Simulation summary

Crystal  Space group  System  Functional  Remark  Result
ordered Zr0.4Ti0.6N  Immm, no. 71  (010) slab, 8.8 Å slab  GGA-PBEsol  -  work function Φ 2.58 eV
A15 Nb3Au  -  Ge substituting for Au (GeAu), 1/8 substitution  HSE  -  D(E) averaged from about 0.4 eV below to about 0.4 eV above E_F 0.887 states/eV per atom
LuSc3H4O4Se4  Cm, no. 8  -  B3PW91  -  calculated bandgap 2.88 eV
Ta6Fe7 μ phase  -  -  optPBE-vdW  doubtful: it includes the strain energy of another functional's geometry  formation energy from the elements -0.20 eV/atom
ordered TaW0.5Mo0.5Se4  P-6m2, no. 187  Cl substituting for Se (ClSe) (site 2 of 4), 1/32 substitution  MACE-MPA-0 (machine-learned potential)  doubtful: it includes the strain energy of another functional's geometry  substitution energy 0.55 eV
TaVWSi6  Fmm2  (010) surface, 4.0 Å film  r²SCAN  -  mean nearest-neighbor separation 2.455 Å; separation of the film's two opposite outermost atomic planes 2.446 Å; minimum nearest-neighbour distance 2.404 Å
Li6VSbO8  P2, no. 3  -  GGA-PBEsol  -  V/N 8.9 Å³ per atom
ordered Sc0.25In0.25Ga0.5N  C2/m, no. 12  -  r²SCAN+rVV10  -  calculated largest spacing between adjacent energy levels near the Fermi level 2.042 eV; calculated HOMO-LUMO energy gap ΔE_HL 2.042 eV
BiTeO4  P1, no. 1  Se substituting for Te (SeTe) (3-fold site), 1/8 substitution  r²SCAN  -  lattice parameter a 5.609 Å; b-axis length 7.021 Å; unit-cell parameter c 9.975 Å; average distance from the impurity site to the 3 nearest atoms 1.731 Å; relative change in mean atomic volume 0.173 %
intermetallic RhPd7  Fm-3m, no. 225  neutral B in an interstitial position (B(i)), in the rhodium-rich limit, using a cell of 32 atoms  optB88-vdW  doubtful: it includes the strain energy of another functional's geometry  formation energy -0.40 eV
NbVInC  P-3m1  Ga substituting for In, 12.5% Ga  HSE  -  D(E) averaged from about 0.4 eV below to about 0.4 eV above E_F 0.400 states/eV per atom
magnesium orthosilicate  Fd-3m, no. 227  Zr substituting for Mg (ZrMg), 1/8 substitution  r²SCAN  -  substitution energy 3.07 eV
intermetallic YScZnIn  F-43m, no. 216  (110) slab, 5.0 Å slab  GGA-PBEsol  -  γ_surf 1.18 J/m2
intermetallic Pt9AuCu2  P4/mmm, no. 123  neutral Pt vacancy defect (VPt) (site 1 of 4), 48 atoms per supercell, pure elements as reference  r²SCAN  -  formation energy 0.59 eV
Cu2ZnCl4 (copper zinc chloride)  I-42m, no. 121  (101) slab, 14.2 Å slab  HSE  -  mean nearest-neighbor separation 2.285 Å; separation of the film's two opposite outermost atomic planes 13.45 Å; minimum nearest-neighbour distance 2.231 Å
ordered SrGa0.5Al3.5  P-4m2, no. 115  -  GGA-PBEsol  -  D(E) averaged from about 0.4 eV below to about 0.4 eV above E_F 0.273 states/eV per atom
Zr3Ti3CoSe2  P-62m  -  r²SCAN  -  lattice parameter a 7.155 Å; unit-cell parameter c 3.508 Å
ScSiTe3  P-31m  -  LDA  -  calculated bandgap 0.49 eV
GdLa2O3 (gadolinium lanthanum oxide)  P-3m1, no. 164  (10-10) slab, 6.1 Å slab  HSEsol  -  D(E) averaged from about 0.2 eV below to about 0.2 eV above E_F 0.288 states/eV per atom; spin polarisation of the electronic states near the Fermi level -30.92 %
La3SeS2  P-3m1, no. 164  neutral La self-interstitial (La(i)), 24 atoms per supercell, pure elements as reference  r²SCAN  -  formation energy 5.03 eV
intermetallic Mg8Pt2Ni  C2/m, no. 12  (110) slab, 12.8 Å slab  SOGGA  -  work function Φ 3.60 eV
ordered Hf0.8Zr0.2S1.8Se0.2  P3m1, no. 156  neutral Hf self-interstitial (Hf(i)), 60 atoms per supercell, pure elements as reference  rMS-RPBEl  doubtful: it includes the strain energy of another functional's geometry  formation energy -0.83 eV
LaNiAgSi2 (lanthanum nickel silver silicide)  P4/nmm, no. 129  neutral La vacancy defect (VLa), 30 atoms per supercell, pure elements as reference  r²SCAN+rVV10  -  formation energy 5.31 eV
intermetallic TaPt2  Immm, no. 71  neutral Pt vacancy defect (VPt), 27-site supercell  r²SCAN  -  average nearest-neighbor outward relaxation at the defect site -0.039 Å; largest atomic shift in the host crystal 0.110 Å
Hf2AlSi2 (hafnium aluminum silicide)  Immm, no. 71  (100) slab, 7.7 Å slab  r²SCAN  -  work function Φ 4.32 eV
intermetallic Ir3Pt  R-3m, no. 166  (11-20) slab, 6.8 Å slab  HSE  doubtful: it includes the strain energy of another functional's geometry  γ_surf 2.85 J/m2
intermetallic SrPtZn  P-6m2, no. 187  In substituting for Zn (InZn), 1/8 substitution  r²SCAN+rVV10  -  substitution energy 0.11 eV
Sn4Si3Ge5  P3m1, no. 156  neutral Si-on-Sn antisite (SiSn) (site 4 of 4), 36-site supercell  r²SCAN  -  average nearest-neighbor outward relaxation at the defect site -0.180 Å; largest atomic shift in the host crystal 0.181 Å
Hf3Zr3CN3  P1, no. 1  Ta substituting for Zr (TaZr) (next to 2 C and 4 N), 1/9 substitution  r²SCAN+SOC  doubtful: the cells may differ in a second way, such as a distortion that only some of them made, so their differences needn't come from the stated change  D(E) averaged from about 0.4 eV below to about 0.4 eV above E_F 0.572 states/eV per atom
intermetallic Ag3Al5  P4mm, no. 99  Ge substituting for Al (GeAl) (site 5 of 5), 1/20 substitution  GGA-PBEsol  -  substitution energy 0.47 eV
Na2ScAgF6  R3  neutral Na vacancy (site 2 of 2), 30-atom cell, from the pure elements  HSE  doubtful: it includes the strain energy of another functional's geometry  formation energy 4.93 eV
intermetallic WNi2  P6/mmm, no. 191  neutral W-on-Ni antisite (WNi), 36-site supercell  r²SCAN  -  average nearest-neighbor outward relaxation at the defect site 0.062 Å; largest atomic shift in the host crystal 0.124 Å